When the reaction Al(C2H5)* + 2 F* → Al vacancy + AlF2(C2H5)(g) at a top Al atom (originally bonded to 5 F) on (01-12) surface of α-AlF3 at its pentacoordinate site (lateral cell area of 1.92 nm²) is calculated with RPBE//r²SCAN+rVV10 (remark: not checked against measurements; a state may be metastable), the desorption energy of the etching product is 2.05 eV. We ran rev-vdW-DF2//r²SCAN+rVV10 on the reaction Mo(hfac)* → Mo(hfac)(g) at the added Mo atom (originally bonded to 4 Mo) on Mo(110) with an adatom (1.75 nm² cell) (remark: not checked against measurements; a state may be metastable) and found that its desorption energy of the etching product is 6.91 eV. We ran r²SCAN+rVV10 on the reaction Hf(OCH3)2* + 2 F* → Hf vacancy + HfF2(OCH3)2(g) at a top Hf atom (originally bonded to 5 F and 1 O) on amorphous HfO2 with 6.7 F per nm² (1.19 nm² cell) (remark: not checked against measurements; one patch of a glass that a learned potential made; the surface is metastable, as it has a lower form) and found that its desorption energy of the etching product is 5.02 eV. When the reaction Hf(CH3)3* + F* → Hf vacancy + HfF(CH3)3(g) at a top Hf atom (originally bonded to 6 F) on non-crystalline HfF4 (lateral cell area of 1.39 nm²) is calculated with ωB97M-V//r²SCAN+rVV10 (remark: not checked against measurements; one site of one small amorphous model), the desorption energy of the etching product is 2.57 eV.